DFT results

Y2MgMnO6 (P2_1/c, No. 14) by r2SCAN+U → isochoric specific heat at 298 K 0.532 J/(g K)
KBiGeS4 (P2_1/c, No. 14) by r2SCAN+rVV10 → isochoric specific heat at 298 K 0.357 J/(g K)